DFT results

[r2SCAN meta-GGA] cubic FeRh2Cu (Fm-3m, no. 225): calculated energy gap = 0.00 eV
[G0W0 with spin-orbit coupling] orthorhombic Cs2P2S6 (Immm, no. 71): calculated energy gap = 3.96 eV
[r2SCAN meta-GGA] 4H-BaRuO3 (P6_3/mmc, no. 194): calculated energy gap = 0.00 eV
[r2SCAN+rVV10] trigonal Bi2RhTe3Cl3 (P31m, no. 157): calculated energy gap = 1.05 eV
[HSE06 hybrid DFT] hexagonal Li6CuAsS2 (P6_3/mmc, no. 194): calculated energy gap = 0.97 eV
[HSE06 hybrid DFT] monoclinic Rb3AgAu2Bi2 (C2/m, no. 12): calculated energy gap = 1.31 eV
[r2SCAN+rVV10] monoclinic KTl2VO4 (P2_1/m, no. 11): calculated energy gap = 3.10 eV
[DFT (PBE)] orthorhombic La2SnS5 (Pbam, no. 55): calculated energy gap = 0.00 eV
[HSE06 hybrid DFT] trigonal Cs2TlF3 (P-3m1, no. 164): calculated energy gap = 5.06 eV
[r2SCAN meta-GGA] monoclinic Cs3BaF5 (P2/m, no. 10): calculated energy gap = 6.12 eV
[G0W0 with spin-orbit coupling] rhombohedral Li4Pd3O8 (R-3m, no. 166): calculated energy gap = 1.87 eV
[HSE06 hybrid DFT] rhombohedral CdSO4 (R-3, no. 148): calculated energy gap = 4.47 eV